trigonal CsRhSe$_{2}$ in #164 was studied in SevenNet-0 (machine-learned potential) (remark: without LO-TO splitting), where its highest-frequency Γ mode without LO–TO splitting equals 165 cm⁻¹.
Within r²SCAN, the (001) surface of Ba2Rh in P42/mnm (11.4 Å film) is found to have a near-Fermi-level density of states (DOS, window half-width ≈ 0.2 eV) of 0.946 states/eV per atom.